DFT results

crystal & case & theory & remark & energy of molecular adsorption, with negative values meaning bound [eV] \\
\hline
amorphous Al$_{2}$O$_{3}$ surface with an OH density of 7.2 nm⁻² & GaCl3 adsorbed on a full inhibitor layer of aniline (bound by aniline + OH* → C6H6N* + H2O; 4.5 per nm²), less one molecule per cell,, 1.11 nm² of surface per supercell & HSE06-D3(BJ)//r2SCAN+rVV10 & not checked against measurements; it binds more strongly between the inhibitors; one patch of a glass that a learned potential made; the slab has a lower form & -1.25 \\
methylated a-SiO$_{2}$ representing SiOCH, with surface densities of 2.8 nm⁻² for Si-CH$_{3}$ and 1.4 nm⁻² for OH & H2 adsorbed on a full inhibitor layer of butanoic acid (bound by nPrCOOH + OH* → C4H7O2* + H2O; 0.7 per nm²), 1.45 nm² of surface per supercell & optB88-vdW//r2SCAN+rVV10 & r2SCAN+rVV10 missed its lab check on layers' densities and losses; one patch of a glass that a learned potential made; the slab may have a lower form & -0.16 \\
clean Ru(0001) surface & tricarbonyl(trimethylenemethane)ruthenium adsorbed on a full inhibitor layer of 1,3-diisopropylimidazol-2-ylidene (bound by IiPr → C9H15N2* + ½ H2; 1.9 per nm²), 1.57 nm² of surface per supercell & r2SCAN+rVV10 & not checked against measurements & -0.48 \\
amorphous HfO2 with 6.7 OH per nm² & tris(cyclopentadienyl)lanthanum adsorbed on a full inhibitor layer of butanethiol (bound by BuSH + OH* → C4H9S* + H2O; 3.3 per nm²), less one molecule per cell,, 1.19 nm² cell & ωB97M-V//r2SCAN+rVV10 & not checked against measurements; one patch of a glass that a learned potential made & -1.65 \\
clean Cu(111) surface & HfCl4 adsorbed on a full inhibitor layer of butylsilane (bound by SiH3(nBu) → SiC4H11* + ½ H2; 6.1 per nm²), less one molecule per cell,, 1.48 nm² of surface per supercell & rev-vdW-DF2//r2SCAN+rVV10 & not checked against measurements & -0.40 \\
clean TiN(100) surface & tricarbonyl(cycloheptatriene)molybdenum adsorbed on a full inhibitor layer of aniline (bound by aniline → C6H6N* + ½ H2; 4.5 per nm²), less one molecule per cell,, 1.78 nm² of surface per supercell & optB88-vdW//r2SCAN+rVV10 & not checked against measurements; its electronic state is in doubt & -1.02 \\
clean W(110) surface & HfI4 adsorbed on a full inhibitor layer of aniline (bound by aniline → C6H6N* + ½ H2; 2.7 per nm²), less one molecule per cell,, 1.48 nm² of surface per supercell & r2SCAN+rVV10 & not checked against measurements & -2.75 \\
wurtzite ZnO(0001) surface hydroxylated with 5.6 OH/nm² at bridging sites & MoCl5 adsorbed on a full inhibitor layer of (dimethylamino)trimethylsilane (bound by SiMe3(NMe2) + H* → SiC3H9* + C2H7N; 2.8 per nm²), 1.44 nm² of surface per supercell & optB88-vdW//r2SCAN+rVV10 & not checked against measurements; the polar slab has an unscreened field & -0.61 \\
amorphous Si$_{3}$N$_{4}$ with surface densities of 4.3 NH$_{2}$ and 4.3 NH per nm² & tricarbonyl(trimethylenemethane)ruthenium adsorbed on a full inhibitor layer of phenol (bound by phenol → C6H5O* + H*; 1.7 per nm²), 1.16 nm² of surface per supercell & rev-vdW-DF2//r2SCAN+rVV10 & not checked against measurements; one patch of a glass that a learned potential made; the slab has a lower form & -0.64 \\
clean Co(0001) surface & tricarbonyl(cycloheptatriene)molybdenum adsorbed, 0.84 nm² of surface per supercell & optB88-vdW//r2SCAN+rVV10 & not checked against measurements & -2.45 \\
a-MoO$_{3}$ surface (4.1 OH nm⁻²) representing the native oxide of molybdenum & bis(ethylcyclopentadienyl)ruthenium adsorbed on a full inhibitor layer of butanethiol (bound by BuSH + OH* → C4H9S* + H2O; 4.1 per nm²), 1.46 nm² of surface per supercell & HSE06-D3(BJ)//r2SCAN+rVV10 & not checked against measurements; one patch of a glass that a learned potential made & -0.94 \\
clean Mo(110) surface & (tert-butylimido)tris(dimethylamido)tantalum adsorbed on a full inhibitor layer of butanethiol (bound by BuSH → C4H9S* + ½ H2; 5.9 per nm²), 1.54 nm² of surface per supercell & r2SCAN+rVV10 & not checked against measurements & -0.66 \\